According to hybrid DFT (HSE06), hexagonal Sr2AuCuP2 (strontium gold copper phosphide) (P-6m2) (remark: without LO-TO splitting) has a highest-frequency Γ mode without LO–TO splitting of 253 cm^-1. According to PET-OMat-S (machine-learned potential), Sr2CuPd3P4 (P-4m2) (remark: without LO-TO splitting) has a highest-frequency Γ mode without LO–TO splitting of 285 cm^-1. At the DFT-PBEsol level, tetragonal Ti8Fe6IrPt intermetallic (I4/mmm) (remark: without LO-TO splitting) shows a highest-frequency Γ mode without LO–TO splitting of 369 cm^-1. At the hybrid DFT (HSE06) level, orthorhombic Lu3CP (Cmcm) (remark: without LO-TO splitting) shows a highest-frequency Γ mode without LO–TO splitting of 453 cm^-1. At the MACE-MPA-0 (machine-learned potential) level, orthorhombic Ti3VC3 (titanium vanadium carbide) (Cmcm) (remark: without LO-TO splitting) shows a highest-frequency Γ mode without LO–TO splitting of 700 cm^-1. According to DFT (r2SCAN), hexagonal Co4NiCu intermetallic (P-6) (remark: without LO-TO splitting) has a highest-frequency Γ mode without LO–TO splitting of 295 cm^-1. According to BLYP, a sheet of CdBr2 (+2% uniaxial strain in its plane, at right angles to a shortest lattice vector) (remark: without LO-TO splitting) has a highest-frequency Γ mode without LO–TO splitting of 159 cm^-1. At the DFT (r2SCAN) level, orthorhombic MgSbF5 (Immm) (remark: without LO-TO splitting) shows a highest-frequency Γ mode without LO–TO splitting of 607 cm^-1. At the DFT-PBEsol level, rhombohedral AgCu2Sn4 intermetallic (R-3m) (remark: without LO-TO splitting) shows a highest-frequency Γ mode without LO–TO splitting of 179 cm^-1. At the MACE-MPA-0 (machine-learned potential) level, tetragonal Pb4Rh2Au2CN (I4/mmm) (remark: without LO-TO splitting) shows a highest-frequency Γ mode without LO–TO splitting of 827 cm^-1. According to DFT-PBEsol, BaAl4 (I4/mmm) (-0.75% biaxial strain in the (001) plane) (remark: without LO-TO splitting) has a highest-frequency Γ mode without LO–TO splitting of 343 cm^-1. According to PET-OMat-S (machine-learned potential), MgLaNi2As2 (P-3m1) (remark: without LO-TO splitting) has a highest-frequency Γ mode without LO–TO splitting of 278 cm^-1.